Calculated properties

Si(110) with a single hydrogen atom chemisorbed on each first-layer silicon atom, etch step (*Si)(*SiH)2Si(OCH3) + H2O(g) → (*Si)(*SiH)Si(OCH3)(OH) + *SiH2 (H2O breaking the Si-Si chain bond), 1.25 nm² cell; HSE06-D3(BJ)//r²SCAN+rVV10 with a CCSD(T) cluster correction (remark: not checked against measurements); ΔE_ads prior to reaction (< 0 when bound) -0.17 eV; ΔE_rxn from isolated reactants to product 0.33 eV
Ge(111) with a single hydrogen atom chemisorbed on each first-layer germanium atom, etch step (*Ge)SiH2F + HF(g) → *GeH + SiH2F2(g) (HF breaking the last Si-Ge back bond), 1.25 nm² cell; r²SCAN+rVV10 (remark: not checked against measurements); ΔE_ads prior to reaction (< 0 when bound) -0.32 eV; reaction energy ΔEr (free reactants → free products) -1.17 eV; energy of the adsorbed products relative to the separated reactants -1.29 eV; E_des of the gaseous product 0.12 eV
α-cristobalite SiO2(101) with a single-silanol surface concentration of 4.9 × 10¹⁴ cm⁻², reaction Zr-O-H* + LaCp3 → Zr-O-La(C5H5)2* + CpH (next cycle's ligand exchange; following O-H* + ZrCl4 → O-ZrCl3* + HCl and then O-ZrCl3* + H2O → O-ZrCl2(OH)* + HCl and then O-ZrCl2(OH)* + H2O → O-ZrCl(OH)2* + HCl and then O-ZrCl(OH)2* + H2O → O-Zr(OH)3* + HCl; the grafted Zr is bonded to one O and one OH of the surface), 1.63 nm² cell; rev-vdW-DF2//r²SCAN+rVV10 (remark: not checked against measurements); ΔE_ads of the pre-reaction complex (negative when bound) -1.32 eV; reaction energy after byproduct desorption, relative to the separated reactants -0.53 eV; energy of the separated products relative to the separated reactants for the best site identified -0.83 eV; ΔE (separated reactants → adsorbed products, before desorption) -1.32 eV; energy of desorption of the volatile reaction product 0.79 eV
β-Si3N4(0001) surface with 6.0 NH2/nm² and 6.0 NH/nm², reaction N-Ta(NH2)2(NMe2)2* + NH3 → N-Ta(NH2)3(NMe2)* + HNMe2 (co-reactant's ligand exchange; following N-H* + Ta(NMe2)5 → N-Ta(NMe2)4* + HNMe2 and then N-Ta(NMe2)4* + NH3 → N-Ta(NH2)(NMe2)3* + HNMe2 and then N-Ta(NH2)(NMe2)3* + NH3 → N-Ta(NH2)2(NMe2)2* + HNMe2; the grafted Ta is bonded to one NH of the surface), 1.50 nm² cell; rev-vdW-DF2//r²SCAN+rVV10 (remark: not checked against measurements); ΔE_ads of the pre-reaction complex (negative when bound) -0.41 eV; reaction energy after byproduct desorption, relative to the separated reactants 0.04 eV; ΔE (separated reactants → adsorbed products, before desorption) 0.20 eV
hydroxylated monoclinic-phase HfO2 (-111), OH site density 2.3 per nm² terminal plus 2.3 per nm² bridging, reaction O-H* + HfCl4 → O-HfCl3* + HCl (first ligand exchange), 1.31 nm² cell; RPBE//r²SCAN+rVV10 (remark: not checked against measurements; other bonds change too); adsorption energy of the reactant before it reacts (negative values mean binding) -0.46 eV